Computed values

r2SCAN+rVV10 gives PbSi7 (No. 215) a share of the equilibrium shape on {100} of 12.8 %.
r²SCAN predicts that CaF2-type CoSi2 has a share of the equilibrium shape on {100} of 1.1 %.
r2SCAN+rVV10 predicts that AgOsPr4 (No. 216) (remark: with most of the surface rearranged) has a share of the equilibrium shape on {100} of 9.5 %.
r²SCAN predicts that Hf7Se (No. 225) has a share of the equilibrium shape on {100} of 15.5 %.